First-principles data

| Crystal | Space group | Case | Functional | Remark | Result |
|---|---|---|---|---|---|
| NbSi<sub>4</sub>C<sub>5</sub> | Cm, No. 8 | B<sub>C</sub> (next to 4 Si), 1 in 25 | PET-MAD-S 1.6 (machine-learned potential) | - | energy of substitution 1.2 eV |
| PtPdGe<sub>2</sub> | Pmc2<sub>1</sub>, No. 26 | - | PET-OMAD-S (machine-learned potential) | - | atomic volume 16 A^3/atom |
| Ca<sub>2</sub>P (11-20) | R-3m, No. 166 | 10.4 Å film | DFT-PBEsol | doubtful: it includes the strain energy of another functional's geometry | surface energy σ 0.7 J/m2 |
| CuPt-ordered InAlP2 | R3m | (11-20) surface, 6.0 Å film | DFT (LDA) | - | ionisation energy 5.5 eV |
| Li4NCl | R-3m | (11-20) surface, 5.4 Å film | DFT-PBEsol | - | mean nearest-neighbor separation 1.983 Å; slab thickness d between the centres of the outermost atoms 5.020 Å; smallest interatomic separation 1.850 Å |
| La<sub>3</sub>ScGe<sub>3</sub> | P-6m2, No. 187 | Mg<sub>Sc</sub>, 1 in 4 | DFT-PBE | - | cell parameter a 4.674 Å; cell parameter along the c axis 10.62 Å; doped-site bond distance d<sub>avg</sub>, averaged over the 3 nearest neighbours 2.675 Å; relative change in mean atomic volume -0.553 % |
| GeSi<sub>3</sub>C<sub>3</sub>Sn | P3m1, No. 156 | V<sub>C</sub><sup>0</sup> (site 1 of 3), under -1.5% of biaxial strain in the (0001) plane (on the ordered crystal's own axes), 32-atom cell, from the pure elements | DFT-PBE | doubtful: it includes the strain energy of another functional's geometry | formation enthalpy -1.7 eV |
| Pb<sub>2</sub>SeTe | Cm, No. 8 | - | DFT-PBEsol | - | formation energy -0.4 eV/atom |